Calculated properties

Within at 0 K, r²SCAN, trigonal lithium barium phosphate [P31c, #159] is found to have a largest clamped electro-optic coefficient of 2.27 pm/V, a clamped n³r along the optimal direction of 10.3 pm/V and a largest clamped electro-optic figure of merit n³r/ε with ε along the field of 1.18 pm/V.
Li4WO5 [I4] was studied in at 0 K, r²SCAN, where its largest clamped electro-optic coefficient equals 6.42 pm/V, its maximum clamped electro-optic figure of merit n³r equals 46.2 pm/V and its best-direction ratio of clamped n³r to the dielectric constant along the field equals 3.60 pm/V.
Within at 0 K, the Pockels tensor, triclinic VH2BO5 [P-1, #2] is found to have a largest clamped electro-optic coefficient of 0.00 pm/V, a largest clamped electro-optic figure of merit n³r/ε with ε along the field of 0.00 pm/V and a clamped n³r along the optimal direction of 0.0 pm/V.
Within at 0 K, r²SCAN, rhombohedral BiGaO3 [R3c, #161] is found to have a largest clamped electro-optic coefficient of 14.64 pm/V, a clamped n³r along the optimal direction of 188.5 pm/V and a largest clamped electro-optic figure of merit n³r/ε with ε along the field of 5.74 pm/V.
Within at 0 K, r²SCAN, tetragonal La2BiO4Cl [P4mm, #99] is found to have a largest clamped electro-optic coefficient of 4.19 pm/V, a clamped n³r along the optimal direction of 38.2 pm/V and a largest clamped electro-optic figure of merit n³r/ε with ε along the field of 1.72 pm/V.
Within at 0 K, r²SCAN, cubic LiBaIrH6 [F-43m, #216] is found to have a largest clamped electro-optic coefficient of 8.26 pm/V, a maximum clamped electro-optic figure of merit n³r of 62.5 pm/V and a best-direction ratio of clamped n³r to the dielectric constant along the field of 3.42 pm/V.
monoclinic KVWO6 [Cc, #9] was studied in at 0 K, r²SCAN, where its largest clamped electro-optic coefficient equals 40.00 pm/V, its clamped n³r along the optimal direction equals 365.7 pm/V and its largest clamped electro-optic figure of merit n³r/ε with ε along the field equals 16.23 pm/V.
monoclinic Mg5TaO3N3 [C2/m, #12] was studied in at 0 K, the Pockels tensor, where its largest clamped electro-optic coefficient equals 0.00 pm/V, its largest clamped electro-optic figure of merit n³r/ε with ε along the field equals 0.00 pm/V and its clamped n³r along the optimal direction equals 0.0 pm/V.
Within at 0 K, r²SCAN+rVV10, triclinic Na2SbAsSe4 [P1, #1] is found to have a largest clamped electro-optic coefficient of 30.68 pm/V, a maximum clamped electro-optic figure of merit n³r of 888.2 pm/V and a best-direction ratio of clamped n³r to the dielectric constant along the field of 56.85 pm/V.
Within at 0 K, r²SCAN, triclinic Na6Nb3SbO4(PO4)6 [P1, #1] is found to have a largest clamped electro-optic coefficient of 18.62 pm/V, a maximum clamped electro-optic figure of merit n³r of 115.9 pm/V and a largest clamped electro-optic figure of merit n³r/ε with ε along the field of 6.57 pm/V.
Within at 0 K, r²SCAN, hexagonal SrBe3O4 [P-62c, #190] is found to have a largest clamped electro-optic coefficient of 0.25 pm/V, a clamped n³r along the optimal direction of 1.3 pm/V and a largest clamped electro-optic figure of merit n³r/ε with ε along the field of 0.16 pm/V.
orthorhombic SrSn2Se4 [Ama2, #40] was studied in at 0 K, r²SCAN, where its largest clamped electro-optic coefficient equals 24.81 pm/V, its maximum clamped electro-optic figure of merit n³r equals 424.1 pm/V and its largest clamped electro-optic figure of merit n³r/ε with ε along the field equals 24.78 pm/V.